Computed values

Crystal  Symmetry  Case  Functional  Remark  Result
amorphous InGaZnO4 generated with a cooling rate of 270 K/ps  -  O atom (bonded to 3 In; 3.78 Å from the defect) at an O vacancy (charge +2; the missing O was bonded to 2 In and 1 Ga; nearest metals In at 2.6 Å, In at 2.6 Å, Zn at 2.8 Å, In at 2.9 Å and Ga at 3.1 Å)  HSE06 on r²SCAN geometries  such values missed their lab check; a learned potential made the glass  ¹⁷O NMR quadrupolar coupling parameter C_Q 4.71 MHz
gaseous Ni(MeCp)H  -  name: hydrido(methylcyclopentadienyl)nickel  ωB97M-V without VV10//ωB97X-D3(BJ)  -  magnitude of the dipole moment 1.83 D
ZrGeTe  P4/nmm, no. 129  r2SCAN lattice parameters and atomic positions  HSE06 + Boltzmann transport with a constant mean free path  the same calculation in r2SCAN missed its lab check; so anisotropic that a polycrystal's value can lie far from the mean  Hall carrier density at 295 K from the absolute value of the average Hall coefficient 0.472 ×10²² cm⁻³; Hall mobility at 295 K divided by the mean free path in nm 4.15 cm²/(V s)
Rh6/MoS2 monolayer, freestanding, with 1 in 16 top S atoms vacant  -  -  r²SCAN+rVV10  this method missed its lab check; reactions weren't searched for, so a lower one may exist  energy of the configuration with broken surface bonds relative to the lowest-energy intact one -0.58 eV
polar orthorhombic (Pca21) HfO2 with La on 6.25% of the cation sites and Nb on 6.25% of the cation sites  -  (001) film at +2% biaxial strain, one quasi-random Hf28La2Nb2O64 cell, single domain, axis 1 the long one and 3 along the polarization as counted from fluorite  r²SCAN+rVV10  not checked against measurements  C11 194 GPa; C22 354 GPa; C33 342 GPa; C23 105 GPa; C13 51 GPa; C12 55 GPa
surface-bound cyclohexa-1,3-diene on the (111) facet of Rh  -  chd: 1,3-cyclohexadiene  rev-vdW-DF2  this method missed its lab check  adsorption energy, with more negative values meaning stronger binding -2.40 eV; formation energy (reference species: CH4(g), H2(g)) 4.15 eV
aqueous oxidation of the Si-Si bond of SiH-Si across the dimer of a nine-atom cage cut from Si(100) and capped with H (a cluster model of silicon) by HO2⁻  -  with 3 extra water molecules treated explicitly, 1 mol L⁻¹ etchant, oxidation via a multistep mechanism  r²SCAN-D4/SMD//B3LYP-D4  this method missed its lab check  ΔG‡ at 25 °C (maximum rise in G from the reactants or any prior minimum) 30.7 kJ mol⁻¹; log₁₀(k_TST/s⁻¹) per bond (25 °C, [etchant] = 1 M) 7.4
gas-phase ion-pair formation e⁻ + Hacac → acac⁺ (rearranged) + H⁻ + e⁻  -  parent molecule: acetylacetone (enol), acac: the neutral radical of the acetylacetonato ligand  r²SCAN-D4//ωB97X-D3(BJ)  not checked against measurements  E_th (thermochemical, 0 K) 11.71 eV
amorphous phase of In-Ga-Zn-O with 1:1:2 cation stoichiometry  -  Ga atom (bonded to 4 O at 1.85 to 1.87 Å), pristine structure from quench run 3  r²SCAN with semicore states  such values missed their lab check; a learned potential made the glass  ⁷¹Ga NMR quadrupolar coupling parameter C_Q -7.9 MHz
β-Si3N4(0001) with OH and NH coverages of 6.0 and 6.0 nm⁻²  -  etch step (*N)SiF3 + H2O(g) → *NH + SiF3(OH)(g) (H2O breaking the last Si-N back bond; once the site has reacted with 2 HF), periodic slab with a lateral area of 1.50 nm²  r²SCAN+rVV10  this method missed its lab check on barriers; the surface is metastable, as it has a lower form  E(TS) − E(adsorbed reactants) 1.44 eV; E_TS (relative to separated reactants) 0.81 eV; reverse activation energy relative to the adsorbed products 1.96 eV
amorphous In-Ga mixed oxide with a molar In-to-Ga ratio of 3:1  -  O atom (bonded to 3 In; 3.32 Å from the defect) at an O vacancy holding one H (charge +1; as H on metal; the missing O was bonded to 3 In and 1 Ga; nearest metals Ga at 1.7 Å, In at 2.2 Å, In at 2.5 Å, Ga at 3.3 Å and In at 3.4 Å)  DFT (r2SCAN)  such values missed their lab check; a learned potential made the glass  ¹⁷O NMR quadrupolar coupling parameter C_Q 5.63 MHz; asymmetry η_Q of the quadrupole coupling tensor 0.39
polar orthorhombic HfO2 doped with 12.5% Ce (cation-site basis), dopant-ordered by filling adjacent cation planes perpendicular to the Pca2_1 c axis in turn  -  Hf28Ce4O64 simulation cell under stress-free conditions, homogeneous 180° switching through the Pbcm structure with oxygen crossing the metal-atom planes  DFT (r2SCAN)  not checked against measurements  ferroelectric switching energy barrier 175.9 meV per formula unit; ΔE between final and initial polarization states, E_final − E_initial, with dopants kept on their original sites -0.1 meV per formula unit; spontaneous polarization P_s (half the switched charge along c) 72.6 μC cm⁻²
monoclinic (P21/c) HfO2  -  clamped to the polar phase's (011) plane at -2% biaxial strain, in its own lowest orientation  DFT (PBEsol)  not checked against measurements  smallest pseudocubic lattice constant 5.116 Å; b_pc (a_pc ≤ b_pc ≤ c_pc) 5.124 Å; maximum pseudocubic lattice parameter 5.368 Å
gas-phase ion-pair formation e⁻ + B(SMe)3 → B(SMe)2⁺ + SMe⁻ + e⁻  -  -  PBE0-D3(BJ)//ωB97X-D3(BJ)  not checked against measurements  E_th (thermochemical, 0 K) 8.89 eV
isolated neutral Cd–Hg atom pair  -  most stable electronic state found, E = 0 for the dissociated atoms  scalar-relativistic Hartree-Fock  not checked against measurements  pair potential V(r) at r = 1.5 Å 42.62 eV; pair potential V(r) at r = 1.6 Å 28.65 eV; pair potential V(r) at r = 1.8 Å 13.35 eV; pair potential V(r) at r = 2 Å 6.391 eV; pair potential V(r) at r = 2.2 Å 3.220 eV; pair potential V(r) at r = 2.4 Å 1.722 eV
TaCl5/Si(100)-(2×1) with OH and H on opposite ends of each dimer and every OH on the same side of the row  -  0.85 intact molecules per nm²  r²SCAN+rVV10  -  adsorption-induced deformation energy of the surface 0.34 eV; distortion energy of the adsorbate, E_dist,ads 0.49 eV; interaction energy of the strained adsorbate and surface in the distortion/interaction analysis -2.31 eV; adsorption energy contribution from nonlocal vdW correlation -0.48 eV; ΔE_ZPE on adsorption 0.02 eV; highest harmonic vibrational frequency of the adsorbate 395 cm-1